Computed values

Compound & Symmetry & Functional & ΔH$_{f}$ [eV per atom] & expt. \\
\hline
CrTiNb$_{2}$S$_{4}$ & P2/c, monoclinic & r²SCAN+rVV10 & -1.21 & - \\
RuNb$_{2}$O$_{6}$ & I4/mmm, tetragonal & DFT (r2SCAN) & -2.09 & - \\
CuHfO3 & P63/mmc & DFT (r2SCAN) & -2.27 & - \\
Sr$_{2}$ScO$_{3}$ & I4mm, tetragonal & DFT (r2SCAN) & -3.05 & - \\
Li4AgTiSi2O9 & P4mm & hybrid DFT (HSE06) & -2.36 & - \\
AlVBO4 & Pnma & r²SCAN+U & -2.81 & - \\
V$_{2}$NiH$_{6}$ & Immm, orthorhombic & DFT (r2SCAN) & -0.15 & - \\
K$_{2}$Na$_{3}$B$_{3}$ & I4/mmm, tetragonal & DFT (r2SCAN) & 0.03 & - \\
HfNbC$_{2}$ & R-3m, rhombohedral & DFT (r2SCAN) & -0.88 & - \\
BiRuO4 & P1 & hybrid DFT (HSE06) & -0.99 & - \\
Ag$_{2}$Cu$_{3}$O$_{6}$ & P-1, triclinic & DFT (r2SCAN) & -0.46 & - \\
PH$_{4}$Br & P4/nmm, tetragonal & r²SCAN+rVV10 & -0.23 & formation enthalpy -127.5 kJ/mol (298 K) \\
PtGeO$_{3}$ & C2/c, monoclinic & DFT (r2SCAN) & -1.21 & - \\
AlN & P3m1, trigonal & DFT (r2SCAN) & -1.37 & AlN (P63mc): formation enthalpy -318 kJ/mol, or -1.648 eV/atom (298.15 K) \\
Pt$_{2}$WO$_{5}$ & P1, triclinic & DFT (r2SCAN) & -1.31 & - \\
ordered Ge$_{0.5}$Si$_{0.5}$S$_{2}$ & I-4, tetragonal & DFT (r2SCAN) & -0.57 & - \\